{"compound": "Hg₃BeS₄", "space_group": "R-3", "method": "r2SCAN+rVV10", "volume [A^3/atom]": 20.3}
{"compound": "Bi₂RuO₇", "space_group": "Ima2", "method": "r2SCAN+rVV10", "total magnetic moment per atom [Bohr magnetons per atom]": 0.00}
{"compound": "Pd₃Sn₂S₂", "space_group": "R-3m", "method": "r2SCAN+rVV10", "total magnetic moment per atom [Bohr magnetons per atom]": 0.00}
{"compound": "ScZn₂Ga", "space_group": "Cm", "method": "r²SCAN", "ρ [g/cm³]": 6.06, "decomposition energy (negative if stable) [meV/atom]": 84, "cohesion energy [eV per atom]": 2.84, "total density of states (TDOS) at E_F [per eV per atom]": 0.35}
{"compound": "Sc₂Si₂N₄Se", "space_group": "R-3m", "method": "r2SCAN+rVV10", "calculated bandgap energy [eV]": 0.77}
{"compound": "Li₃In₃Sn₅", "space_group": "P-42m", "system": "(110) slab", "method": "r2SCAN+rVV10", "remark": "perhaps lowered by a distortion", "surface energy γ [J/m²]": 0.78}
{"compound": "Sr₂Gd₂O₅", "space_group": "Pbam", "method": "r²SCAN", "remark": "the magnetic order is undecided", "largest local moment [μB]": 6.86, "FM stabilisation energy against the most favourable competing order [meV per magnetic atom]": -3}
{"compound": "Au2(O2)F6", "space_group": "P21", "method": "r2SCAN+rVV10", "remark": "the magnetic order is undecided", "largest local moment [μB]": 0.58, "J_s [T]": 0.05}